Crystal, Case, Method, Remark, "Bottom of the ALD process temperature window, scan of 50–400 °C [°C]"
"thermal ALD of Rh on Rh(111) from Rh(EtCp)(CO)2, then O2, then NH3", "doses: 10 Pa for 2 s then 100 Pa for 10 s then 100 Pa for 10 s, with 5 s purges", a mean-field microkinetic model on optB88-vdW//rev-vdW-DF2 (worse than guessing on published processes), "this model missed its lab check; the model has no sink for the precursor's carbon, so any that stays limits growth; the window has gaps", 175
"thermal ALD recipe for Ru on Ru(101̄5) that doses (η4-buta-1,3-diene)(η6-ethylbenzene)ruthenium(0), O₃ and H₂ in that order", "doses: 10 Pa for 2 s then 100 Pa for 10 s then 100 Pa for 10 s, with 5 s purges, PhEt: ethylbenzene", a mean-field microkinetic model on rev-vdW-DF2 (worse than guessing on published processes), "this model missed its lab check; every site acts as a step edge in the model; the precursor already loosens a ligand as it lands; the model has no sink for the precursor's carbon, so any that stays limits growth; the precursor may go on decomposing, so the real window may end far lower; the film may be impure; by-products leave only because the model's crowding weakens their binding; the window has gaps", 50